| Crystal | Space group | Case | Functional | Result |
|---|---|---|---|---|
| monoclinic RuCo6Ni | Pm | -2.25% axial strain in the [001] direction | GGA-PBEsol | magnetization M 1.21 μB per atom |
| tetragonal PZT 50/50 (Pb2ZrTiO6) | P4mm | -1% axial strain in the [001] direction | GLLB-SC | calculated Eg^dir 4.578 eV |